Calculations on a 2D form of BiGaSb2Te6 [Cm] (1 ML) with rVV10 yield a valence band maximum below the vacuum level of 5.06 eV.
With r²SCAN, we obtain for a (001) film of MgZrN2 (about 11 Å thick ({11-20} on the underlying hexagonal axes), with Cd for the outermost Mg) a valence band maximum below the vacuum level of 4.05 eV.
With HSEsol, we obtain for a 2D form of C3N2H4I [C2/m] (2-layer) a valence band maximum below the vacuum level of 6.22 eV.
Calculations on the (010) facet of BaCuLaS3 [P21/m] (6.1 Å thick film) with BEEF-vdW yield a valence band maximum below the vacuum level of 4.19 eV.
With HISS, we obtain for the (110) facet of Cl6CsV [F-43m] (14.2 Å thick film) a valence band maximum below the vacuum level of 8.56 eV.
With OFR2, we obtain for the (111) facet of Ba2H6Os [Fm-3m] (13.8 Å thick film) a valence band maximum below the vacuum level of 2.55 eV.
With HSE, we obtain for the (100) facet of CaRb2Se4Sn2 [C2/m] (7.7 Å thick film) a valence band maximum below the vacuum level of 4.90 eV.
Calculations on the (100) facet of Br2HTl [I4/mcm] (7.3 Å thick film) with GGA-PBEsol yield a valence band maximum below the vacuum level of 6.07 eV.
Calculations on a 2D form of Hf3S2Se2Te2 [C2] (1 ML) with vdW-DF yield a valence band maximum below the vacuum level of 5.35 eV.
Calculations on the (311) facet of calcium fluoride [Fm-3m] (21.2 Å thick film) with HISS yield a valence band maximum below the vacuum level of 9.67 eV. Experiment gives CaF2 (Fm-3m) an ionisation energy of 11.96 eV (printed as work function, counted from valence band top).
Calculations on the (010) facet of BiGaO3 [Pmc21] (11.8 Å thick film) with r²SCAN+rVV10 yield a valence band maximum below the vacuum level of 5.48 eV.
Calculations on the (001) facet of BaCaPb [Pnma] (9.6 Å thick film) with GGA-PBEsol yield a valence band maximum below the vacuum level of 2.44 eV.
With HISS+SOC, we obtain for the (100) facet of LaSiZn [I-4m2] (4.2 Å thick film) a valence band maximum below the vacuum level of 2.95 eV.
Calculations on the (010) facet of Ba2Br2CN2 [C2/m] (9.2 Å thick film) with r²SCAN+SOC yield a valence band maximum below the vacuum level of 4.82 eV.
With GGA-PBEsol, we obtain for the (010) facet of As3Ba [P21/c] (7.8 Å thick film) a valence band maximum below the vacuum level of 3.83 eV.
With HISS+SOC, we obtain for the (100) surface of Na2UO4 [Pbam] (14.2 Å film) a valence band maximum below the vacuum level of 7.22 eV.
Calculations on the (001) facet of INaO4 [C2/c] (8.8 Å thick film) with revTPSS yield a valence band maximum below the vacuum level of 8.34 eV.
With r²SCAN-L, we obtain for a 2D form of BrINbSe2 [P-1] (4-layer) a valence band maximum below the vacuum level of 5.19 eV.
With HISS, we obtain for the (11-20) facet of CuGePS [R3m] (7.5 Å thick film) a valence band maximum below the vacuum level of 6.02 eV.
With r²SCAN, we obtain for the (110) surface of Cs2RbAsF6 [Fm-3m] (13.3 Å film) a valence band maximum below the vacuum level of 5.26 eV.
Calculations on the (010) facet of Ag2CdSeSiTe3 [Cm] (17.5 Å thick film) with TASK yield a valence band maximum below the vacuum level of 5.38 eV.
Calculations on the (11-20) facet of PbSnTe2 [R3m] (8.8 Å thick film) with MS2 yield a valence band maximum below the vacuum level of 4.67 eV.
With rev-vdW-DF2, we obtain for a 2D form of ordered Hf0.6Zr0.4SSe [Cm] (1 ML) a valence band maximum below the vacuum level of 5.93 eV.
Calculations on the (010) facet of Ba2HfOS3 [Immm] (5.0 Å thick film) with GGA-PBEsol yield a valence band maximum below the vacuum level of 4.71 eV.
Calculations on the (010) facet of Mg2Nb2O7 [C2/m] (8.7 Å thick film) with r²SCAN yield a valence band maximum below the vacuum level of 7.38 eV.
Calculations on the (110) facet of Cd2OS [Cmc21] (7.0 Å thick film) with r²SCAN+SOC (remark: doubtful: the cells may differ in a second way, such as a distortion that only some of them made, so their differences needn't come from the stated change) yield a valence band maximum below the vacuum level of 6.13 eV.
Calculations on the (001) facet of AlNaSe2 [C2/m] (16.9 Å thick film) with r²SCAN yield a valence band maximum below the vacuum level of 6.50 eV.
With HSE06+D3, we obtain for a 2D form of Hf2S4Se2Zr [C2] (1 ML) a valence band maximum below the vacuum level of 6.69 eV.
Calculations on the (010) facet of ordered GaP0.2As0.4Sb0.4 [Cm] (8.2 Å thick film) with HSE yield a valence band maximum below the vacuum level of 5.26 eV.
With HSE, we obtain for the (110) surface of Rb2LiAlH6 [Fm-3m] (5.6 Å film) a valence band maximum below the vacuum level of 4.62 eV.
With r²SCAN, we obtain for the (100) facet of ordered InGaS1.5Se1.5 [C2] (9.5 Å thick film) a valence band maximum below the vacuum level of 6.03 eV.
Calculations on the (001) facet of lanthanum tantalate [I41/a] (11.5 Å thick film) with GGA-PBEsol yield a valence band maximum below the vacuum level of 6.86 eV.